DFT results

At the HSE06 level, triclinic ZnIn₂S₂Se₂ (space group P1, No. 1) (pressurized to 6 GPa) shows a volume per atom of 23 Å^3/atom.
At the OFR2 level, orthorhombic GaAlB₂Sb₄ (space group Amm2, No. 38) shows an E_f of 0.2 eV/atom.
At the PBEsol level, tetragonal Sr₃Sc₂O₆ (space group I4/mmm, No. 139) shows an elastic Debye temperature θD of 459.0 K.
At the r2SCAN+D3(BJ) level, tetragonal Ga₄PAsSb₂ (space group I4̄, No. 82) shows a harmonic average of the effective mass of holes over crystal directions of 0.129 m_e.